## cubic FeNi7 in Fm-3m
EAM (force field) results
longitudinal speed of sound in a polycrystal: 5.579 km/s
transverse speed of sound in a polycrystal: 2.975 km/s
elastic Debye temperature: 445.2 K